Calculated properties

* sylvanite (AuAgTe4), neutral antisite Ag on the Au sublattice (Ag_Au), 24-atom cell, from the pure elements: r²SCAN (remark: doubtful: it includes the strain energy of another functional's geometry) ΔE_f 0.4 eV